DFT results

non-crystalline InGaZnO$_{4}$, Zn atom (bonded to 5 O; 3.73 Å from the defect) at an O vacancy (charge +2; the missing O was bonded to 1 In, 1 Ga and 2 Zn; nearest metals Ga at 2.0 Å, Zn at 2.1 Å, Zn at 2.2 Å, In at 2.4 Å and Ga at 3.5 Å) by HSE06 on r2SCAN geometries (remark: such values missed their lab check; a learned potential made the glass) => ⁶⁷Zn quadrupole coupling constant (C_Q) -22.0 MHz